According to r2SCAN meta-GGA, V4GaSiN2 [P-6m2] has an electrons per atom (filled shells, Si 3p) of 2.8, a band centre from the Fermi level (filled shells, Si 3p) of -4.41 eV, an electrons per atom (filled shells, N 2p) of 4.1 and a band centre from the Fermi level (filled shells, N 2p) of -6.36 eV. According to r2SCAN meta-GGA, Ag4GaSn [Imma] has an electrons per atom (filled shells, Ag 4d) of 9.8, a band centre from the Fermi level (filled shells, Ag 4d) of -5.15 eV, an electrons per atom (filled shells, Ga 4s) of 1.5, a band centre from the Fermi level (filled shells, Ga 4s) of -6.36 eV, an electrons per atom (filled shells, Ga 4p) of 2.5 and a band centre from the Fermi level (filled shells, Ga 4p) of -3.26 eV. At the r2SCAN meta-GGA level, YPdIn₄ [Cmcm, #63] shows an electrons per atom (filled shells, Y 4d) of 2.0, a band centre from the Fermi level (filled shells, Y 4d) of -2.29 eV, an electrons per atom (filled shells, Pd 4d) of 9.3, a band centre from the Fermi level (filled shells, Pd 4d) of -3.70 eV, an electrons per atom (filled shells, In 5s) of 1.1 and a band centre from the Fermi level (filled shells, In 5s) of -5.90 eV. At the r2SCAN meta-GGA level, ferroelectric Pb₅Al₃F₁₉ shows an electrons per atom (filled shells, Pb 6s) of 1.9, a band centre from the valence band top (filled shells, Pb 6s) of -4.15 eV, an electrons per atom (filled shells, Pb 6p) of 0.6, a band centre from the valence band top (filled shells, Pb 6p) of -3.33 eV, an electrons per atom (filled shells, Al 3p) of 0.5 and a band centre from the valence band top (filled shells, Al 3p) of -4.25 eV. At the r2SCAN meta-GGA level, K₂Pd(NO₃)₄ [P2₁/c, #14] shows an electrons per atom (filled shells, O 2p) of 4.4 and a band centre from the valence band top (filled shells, O 2p) of -4.06 eV. According to r2SCAN meta-GGA, Lu₂FeAl₄Ge₂ [I4/mmm, #139] has an electrons per atom (filled shells, Al 3p) of 2.1, a band centre from the Fermi level (filled shells, Al 3p) of -3.87 eV, an electrons per atom (filled shells, Ge 4s) of 1.3, a band centre from the Fermi level (filled shells, Ge 4s) of -8.88 eV, an electrons per atom (filled shells, Ge 4p) of 3.0 and a band centre from the Fermi level (filled shells, Ge 4p) of -3.04 eV. At the r2SCAN+rVV10 level, TlNpSe2Cl [P21/m] shows an electrons per atom (filled shells, Se 4p) of 4.4, a band centre from the valence band top (filled shells, Se 4p) of -1.78 eV, an electrons per atom (filled shells, Cl 3p) of 5.3 and a band centre from the valence band top (filled shells, Cl 3p) of -2.92 eV. At the r2SCAN meta-GGA level, Sc₄AuGeC₂ [P6̄m2, #187] shows an electrons per atom (filled shells, Sc 3d) of 1.7, an electrons per atom (filled shells, Au 5d) of 9.7, a band centre from the Fermi level (filled shells, Au 5d) of -4.95 eV, an electrons per atom (filled shells, Ge 4s) of 1.6, a band centre from the Fermi level (filled shells, Ge 4s) of -8.09 eV and an electrons per atom (filled shells, Ge 4p) of 3.0. At the r2SCAN meta-GGA level, Rb₆UMo₄O₁₈ [C2/c, #15] shows an electrons per atom (filled shells, Rb 4p) of 6.0, a band centre from the valence band top (filled shells, Rb 4p) of -8.16 eV, an electrons per atom (filled shells, U 6d) of 1.7, a band centre from the valence band top (filled shells, U 6d) of -3.06 eV, an electrons per atom (filled shells, U 5f) of 2.6 and a band centre from the valence band top (filled shells, U 5f) of -1.54 eV. According to r2SCAN meta-GGA, Ti₆Sn₂P [P6̄2m, #189] has an electrons per atom (filled shells, P 3p) of 3.8 and a band centre from the Fermi level (filled shells, P 3p) of -4.62 eV. At the r2SCAN meta-GGA level, Sc4AuSnN2 [P-6m2] shows an electrons per atom (filled shells, Sc 3d) of 1.7, a band centre from the Fermi level (filled shells, Sc 3d) of -2.72 eV, an electrons per atom (filled shells, Au 5d) of 9.6, a band centre from the Fermi level (filled shells, Au 5d) of -4.91 eV, an electrons per atom (filled shells, Sn 5s) of 1.5 and a band centre from the Fermi level (filled shells, Sn 5s) of -7.47 eV. At the r2SCAN+rVV10 level, InGa4Te7 [Pmn21] shows an electrons per atom (filled shells, In 5s) of 1.6, a band centre from the valence band top (filled shells, In 5s) of -3.87 eV, an electrons per atom (filled shells, In 5p) of 1.4, an electrons per atom (filled shells, Ga 4s) of 1.2, a band centre from the valence band top (filled shells, Ga 4s) of -7.10 eV and an electrons per atom (filled shells, Ga 4p) of 1.9. At the r2SCAN+rVV10 level, Na₃AlSe₃ [P2₁/c, #14] shows an electrons per atom (filled shells, Al 3p) of 1.8, an electrons per atom (filled shells, Se 4p) of 5.0 and a band centre from the valence band top (filled shells, Se 4p) of -1.37 eV. At the r2SCAN meta-GGA level, LaCo₂Ge₂ [I4/mmm, #139] shows an electrons per atom (filled shells, Ge 4s) of 1.4, a band centre from the Fermi level (filled shells, Ge 4s) of -9.07 eV, an electrons per atom (filled shells, Ge 4p) of 3.0 and a band centre from the Fermi level (filled shells, Ge 4p) of -3.20 eV. At the r2SCAN+U level, Tl₂Pu₃TeO₁₂ [P1̄, #2] shows an electrons per atom (filled shells, O 2p) of 4.6 and a band centre from the valence band top (filled shells, O 2p) of -3.00 eV. According to r2SCAN meta-GGA, CaAu₄Al₈Si [P4mm, #99] has an electrons per atom (filled shells, Au 5d) of 9.5, a band centre from the Fermi level (filled shells, Au 5d) of -6.24 eV, an electrons per atom (filled shells, Al 3p) of 2.2, a band centre from the Fermi level (filled shells, Al 3p) of -3.91 eV, an electrons per atom (filled shells, Si 3p) of 3.4 and a band centre from the Fermi level (filled shells, Si 3p) of -3.42 eV. At the r2SCAN+rVV10 level, BaIrGeBi [P4/nmm, #129] shows an electrons per atom (filled shells, Ge 4p) of 3.1, a band centre from the Fermi level (filled shells, Ge 4p) of -3.42 eV, an electrons per atom (filled shells, Bi 6s) of 1.8, a band centre from the Fermi level (filled shells, Bi 6s) of -10.70 eV, an electrons per atom (filled shells, Bi 6p) of 3.6 and a band centre from the Fermi level (filled shells, Bi 6p) of -2.37 eV. According to r2SCAN meta-GGA, CaRhSn [P4/nmm, #129] has an electrons per atom (filled shells, Rh 4d) of 8.6, a band centre from the Fermi level (filled shells, Rh 4d) of -2.65 eV, an electrons per atom (filled shells, Sn 5s) of 1.5, a band centre from the Fermi level (filled shells, Sn 5s) of -7.90 eV, an electrons per atom (filled shells, Sn 5p) of 3.3 and a band centre from the Fermi level (filled shells, Sn 5p) of -2.80 eV. At the r2SCAN meta-GGA level, YCu₃P₂ [C2/m, #12] shows an electrons per atom (filled shells, Y 4d) of 2.1, a band centre from the Fermi level (filled shells, Y 4d) of -3.47 eV, an electrons per atom (filled shells, Cu 3d) of 9.7, a band centre from the Fermi level (filled shells, Cu 3d) of -3.58 eV, an electrons per atom (filled shells, P 3p) of 4.2 and a band centre from the Fermi level (filled shells, P 3p) of -4.07 eV. At the r2SCAN meta-GGA level, La3Ni4In4 [Immm] shows an electrons per atom (filled shells, In 5s) of 1.1, a band centre from the Fermi level (filled shells, In 5s) of -5.86 eV, an electrons per atom (filled shells, In 5p) of 2.2 and a band centre from the Fermi level (filled shells, In 5p) of -2.68 eV. At the r2SCAN meta-GGA level, InZrS₂ [R3m, #160] shows an electrons per atom (filled shells, In 5s) of 1.6, a band centre from the Fermi level (filled shells, In 5s) of -4.23 eV, an electrons per atom (filled shells, In 5p) of 1.2, an electrons per atom (filled shells, Zr 4d) of 2.8, an electrons per atom (filled shells, S 3p) of 4.6 and a band centre from the Fermi level (filled shells, S 3p) of -4.07 eV. At the r2SCAN meta-GGA level, HfZr₄Ge₄ [P4₁2₁2, #92] shows an electrons per atom (filled shells, Hf 5d) of 3.2, a band centre from the Fermi level (filled shells, Hf 5d) of -1.96 eV, an electrons per atom (filled shells, Zr 4d) of 3.1, a band centre from the Fermi level (filled shells, Zr 4d) of -2.00 eV, an electrons per atom (filled shells, Ge 4s) of 1.3 and a band centre from the Fermi level (filled shells, Ge 4s) of -9.00 eV. According to r2SCAN+rVV10, triclinic (NH₄)₂Mo₄O₁₃ has an electrons per atom (filled shells, N 2p) of 4.2, a band centre from the valence band top (filled shells, N 2p) of -6.51 eV, an electrons per atom (filled shells, H 1s) of 0.4, a band centre from the valence band top (filled shells, H 1s) of -6.56 eV, an electrons per atom (filled shells, Mo 4d) of 3.4 and a band centre from the valence band top (filled shells, Mo 4d) of -3.61 eV. At the r2SCAN+rVV10 level, Ba2ScBi2 [Ibam] shows an electrons per atom (filled shells, Ba 5p) of 6.0, a band centre from the Fermi level (filled shells, Ba 5p) of -14.72 eV, an electrons per atom (filled shells, Sc 3d) of 1.9, a band centre from the Fermi level (filled shells, Sc 3d) of -1.65 eV, an electrons per atom (filled shells, Bi 6s) of 1.8 and a band centre from the Fermi level (filled shells, Bi 6s) of -10.91 eV.